| Crystal | Symmetry | Method | Result |
|---|---|---|---|
| PtCu2Zn6 | P-3m1 | r2SCAN meta-GGA | Vzz at the Cu nucleus -0.21 ×10²¹ V/m²; asymmetry parameter of the electric field gradient at Cu 0.00; Cu quadrupolar coupling constant CQ (absolute value) 1.10 MHz; highest NQR transition frequency for Cu 0.549 MHz |
| Mn4CsO8 | No. 12 | r²SCAN+U | Vzz at the Cs nucleus -18.1 ×10²¹ V/m²; asymmetry parameter of the electric field gradient at Cs 0.03; Cs quadrupolar coupling constant CQ (absolute value) 1.50 MHz; highest NQR transition frequency for Cs 0.321 MHz |
| Hg2Mo2O7 | P2/c | r2SCAN meta-GGA | Vzz at the Mo nucleus 7.57 ×10²¹ V/m²; asymmetry parameter of the electric field gradient at Mo 0.88; Mo quadrupolar coupling constant CQ (absolute value) 4.03 MHz; highest NQR transition frequency for Mo 1.09 MHz |
| LiCaVF6 | P312 | r²SCAN+U | Vzz at the Li nucleus -0.029 ×10²¹ V/m²; asymmetry parameter of the electric field gradient at Li 0.00; Li quadrupolar coupling constant CQ (absolute value) 0.028 MHz; highest NQR transition frequency for Li 0.014 MHz; Vzz at the Ca nucleus -1.05 ×10²¹ V/m²; asymmetry parameter of the electric field gradient at Ca 0.00 |